Simulation summary

- 4H-carborundum, cobalt atom occupying a silicon lattice site, 4H phase, 1×10²⁰ defects/cm³ on Si h sites, -2 charge state, spin moment 3 μ$_B$ each, excluding scattering by free carriers, isotropic average: HSE06 (partly with r2SCAN force constants) + T-matrix and Boltzmann transport (remark: the same calculation in r2SCAN missed its lab check on dopants that give free carriers; the defect's scattering is probably a little low; leaves out scattering by the defect's spin or reorientation; from a small supercell, whose images affect the defect strongly) reduction of the lattice thermal conductivity at 300 K 52 %, added thermal resistivity at 300 K 2.3 m K/kW